{"compound": "hexagonal Mn3Hf2Ge(10-10) surface", "space_group": "P63/mmc, No. 194", "method": "r2SCAN", "work function [eV]": 4.36}
{"compound": "L21 SnMnPd2(111) surface", "method": "r2SCAN", "work function [eV]": 3.84}
{"compound": "MnFeB", "space_group": "C2/m", "system": "(001) surface", "method": "r2SCAN", "work function [eV]": 3.87}
{"compound": "orthorhombic Ga2MoTi3(010) surface", "space_group": "Cmmm, No. 65", "method": "r2SCAN", "work function [eV]": 4.34}
{"compound": "NiAs-type cobalt monoarsenide(20-21) surface", "method": "r2SCAN+rVV10", "work function [eV]": 4.88}
{"compound": "Au7Tl2", "space_group": "R-3m", "system": "(01-18) surface", "method": "r2SCAN", "work function [eV]": 4.19}
{"compound": "SrRh2", "space_group": "Fd-3m", "system": "(331) surface", "method": "r2SCAN", "work function [eV]": 2.95}
{"compound": "Sc2Ni6B", "space_group": "Fm-3m", "system": "(311) surface", "method": "r2SCAN", "work function [eV]": 4.08}
{"compound": "monoclinic Al3Fe6Mn(010) surface", "space_group": "P21/m, No. 11", "method": "r2SCAN", "work function [eV]": 4.53}
{"compound": "tetragonal In4Rb(112) surface", "space_group": "I4/mmm, No. 139", "method": "r2SCAN", "work function [eV]": 3.43}
{"compound": "Ta", "space_group": "Im-3m", "system": "(110) surface", "method": "r2SCAN", "work function [eV]": 4.84, "expt.": "work function = 4.74 eV (single crystal, (110) face, recommended from several methods)"}
{"compound": "tetragonal ScAsTe(001) surface", "space_group": "P4/nmm, No. 129", "method": "r2SCAN+rVV10", "work function [eV]": 5.87}
{"compound": "orthorhombic AuSc2(201) surface", "space_group": "Pnma, No. 62", "method": "r2SCAN", "work function [eV]": 3.34}
{"compound": "orthorhombic RuCuO4(111) surface", "space_group": "Cmmm, No. 65", "method": "r2SCAN", "work function [eV]": 6.33}
{"compound": "tetragonal Mn5B3(102) surface", "space_group": "I4/mcm, No. 140", "method": "r2SCAN", "work function [eV]": 4.37}
{"compound": "hexagonal PtMn3(10-13) surface", "space_group": "P63/mmc, No. 194", "method": "r2SCAN", "work function [eV]": 4.12}